Simulation summary

amorphous multicomponent oxide with In, Ga and Zn cations in a mole ratio of 2:1:2, H that isn't a hydroxyl's at an O vacancy holding one H (charge 0; with one electron trapped on metals)
functional: LAK on r2SCAN geometries
remark: not checked against measurements; a learned potential made the glass; such forms are almost never the stable ones; some sites may ionize in a larger cell; some sites have a separate and much higher structure than the next lower charge's
¹H hyperfine Fermi contact term (12-site average): 49 MHz
¹H isotropic hyperfine coupling a_iso (lowest of 12 sites): -4.0 MHz
maximum ¹H Fermi contact term among 12 sites: 106 MHz
1σ width of the distribution of ¹H isotropic hyperfine couplings over 12 sites: 40 MHz